- the aqueous cleavage of the Si-N bond of Si(NHSiH3)2(NH2)-NHSiH3 (a cluster model of silicon nitride) by OH⁻ with N(CH3)4⁺, 3 further explicit waters, etchant at 1 mol/L, its parts already together, associative path: LC-ωPBE-D3(BJ)/SMD//B3LYP-D4 (remark: this method missed its lab check; the change with temperature is unreliable; ωB97M-V's Si-N barriers are far below those from measured etch rates) log10(k$_{Eyring}$/s⁻¹) per bond at 80 °C with 1 mol/L pre-associated etchant 4.1
- aqueous cleavage of the Si-O bond of Si(OH)$_3$-OC(O)CH$_3$ (a cluster model of deposited SiO$_2$) by HF, microsolvated by 3 extra waters, 1 mol/L etchant, associative route: LC-ωPBE-D3(BJ)/SMD//B3LYP-D4 (remark: this method missed its lab check; the change with temperature is unreliable) base-10 logarithm of the per-bond Eyring rate in s⁻¹ at 80 °C and an etchant concentration of 1 mol L⁻¹ 5.3
- the aqueous cleavage of the Si-O bond of Si(CH3)(OH)2-OSi(OH)3 (a cluster model of a low-k organosilicate) by HF with H3PO4, 3 further explicit waters, etchant at 1 mol/L, its parts already together, associative path: ωB97M-V/C-PCM//B3LYP-D4 (remark: this method missed its lab check; the change with temperature is unreliable) log10(k$_{Eyring}$/s⁻¹) per bond at 80 °C with 1 mol/L pre-associated etchant 0.1, log10(k$_{Eyring}$/s⁻¹) per bond at 160 °C with 1 mol/L pre-associated etchant 0.0
- H$_3$O⁺-assisted hydrolysis of Ge(SiH$_3$)$_3$–OH (a cluster mimicking SiGe) at the Ge–O bond in water, microsolvated by 3 extra waters, 1 mol/L etchant, associative route: LC-ωPBE-D3(BJ)/SMD//B3LYP-D4 (remark: this method missed its lab check; the change with temperature is unreliable) base-10 logarithm of the per-bond Eyring rate in s⁻¹ at 80 °C and an etchant concentration of 1 mol L⁻¹ 6.0, base-10 logarithm of the per-bond Eyring rate in s⁻¹ at 160 °C and an etchant concentration of 1 mol L⁻¹ 5.6